Simulation summary

ωB97X-D3(BJ) gives gaseous Co(CO)3(NO) (name: tricarbonyl(nitrosyl)cobalt) a center–ligand internuclear distance R(Co–C) of 1.846 Å, a Co–N distance of 1.682 Å, a C–Co–C valence angle of 102 ° and a C-Co-N bond angle of 116 °. ωB97X-D3(BJ) gives the gas-phase reaction CoCp(CO)2 + Si(OH)4 → Co(OSi(OH)3)(CO)2 + CpH (second reactant: a molecular model of a silanol, in a model with no Si-H; surface modeled: silica) a length of the reacting Co–C bond in the first reactant of 2.06 Å, a MBO(Co–C) for the reacting bond in the first reactant of 2.08, a q_Hirshfeld(Co) in the first reactant of 0.00 e, a length of the reacting H–O bond in the second reactant of 0.96 Å and a Mayer bond order (MBO) of the reactive H–O bond in the second reactant of 0.94.